Calculated properties

Calculations on the band of the O-H stretch of hydrogen-bonded OH bonded to Si (one mode per cell) at the reacting site after the step O-HfCl3* + MeNH2 → O-HfCl2(NHMe)* + HCl (earlier: HfCl4 binds at O-H and loses Cl as HCl) on (101)-oriented alpha-cristobalite SiO2 with 4.9 Q3 Si-OH surface sites per nm² (simulation cell of 1.6 nm²) with GGA-PBEsol (remark: another conformer than in r2SCAN+rVV10; the product may have lower forms) yield a mean bond length ⟨r⟩ of the stretching bonds of 1.023 Å.